Sc2HfTiIr4(001) surface (space group Pm) by PET-MAD, on structures that it relaxed and DFT didn't (remark: on the first side of (001), with the saddle 0.67 eV below the gas) → dissociative adsorption barrier of gas-phase CO (MLIP, on MLIP-relaxed structures) 0.00 eV